Calculations on a Zr atom (in C6H17N3Zr; bonded to 3 N, and to 2 O of the surface) of the adsorbed product of the step O-Zr(NMe2)3* + H → O-Zr(NMe2)2(NMeCH2)* + H2 (earlier: Zr(NMe2)4 binds at O-H and loses NMe2 as HNMe2) on (101) surface of α-cristobalite SiO2 with a single-silanol density of 4.9 nm⁻² (areal coverage of 0.61 per square nanometer) with PBEsol ΔSCF on r2SCAN+rVV10 geometries (remark: not checked against measurements; the product may have lower forms; less sure for a transition metal in a compound) yield a Zr 3d5/2 CLS relative to Zr bonded to 4 N in gaseous TDMAZ of 0.54 eV. Calculations on aqueous In-As scission with HF as the etching species (In(OH)2(H2O)-AsH2 cluster for InAs) (extra explicit waters: 4, etchant: 1 M, path: new group binds to the metal first) with LC-ωPBE-D3(BJ)/SMD//B3LYP-D4 (remark: this method missed its lab check; the metal has fewer neighbors than in many solids, so may react far more easily than its film; the metal may hold too few waters; ωB97M-V's barriers on metals are below measured ones) yield a free energy of activation ΔG_act (25 °C, max. rise from reactants or any prior minimum, even off-path) of 86.4 kJ mol⁻¹ and a log10(k_Eyring/s⁻¹) per bond at 25 °C with 1 mol/L etchant of -2.4.